DFT results

* AsB2Bi in R3m, under uniaxial strain of -2% in the [11-20] direction: r2SCAN a 3.632 Å, lattice constant c 35.82 Å, theoretical density 7.532 g/cm^3, nearest-neighbor distance averaged over all atoms 2.148 Å, shortest center-to-vertex distance in the Bi coordination polyhedron 2.262 Å, longest Bi–X distance (X = first-shell neighbor) 2.396 Å